CH3CH2I(ads) → CH2CH2I(ads) + H(ads) on Ru(0001) at a CH3 precoverage of 5.9 nm⁻², 1.02 nm² surface supercell; optB88-vdW//rev-vdW-DF2 (remark: the same calculation in rev-vdW-DF2 missed its lab check on clean surfaces' barriers; the saddle is mainly another motion than the bond's breaking; further bonds break past the saddle; the top lies below the separated reactants or products); reaction barrier measured from the adsorbed reactant: -0.03 eV
reaction MoCp(CO)2(NO)* → Mo(CO)2(NO)* + (Cp)* on Mo(110); RPBE//rev-vdW-DF2 (remark: it probably has a faster way to split; DFT didn't follow the whole path); reaction barrier measured from the adsorbed reactant: 2.76 eV; transition-state energy relative to the gas-phase reactant: -0.74 eV